Computed values

- KLaNaNbO₅ (No. 129), germanium incorporated on the niobium sublattice (GeNb), 1 in 4: GGA-PBEsol net spin moment of the cell 1 μB, largest spin moment on one atom 0.202 μB
- (010) Br₄I₂Rb₂Ti surface (No. 12), 11.2 Å film: HSE06 surface energy 0.06 J/m²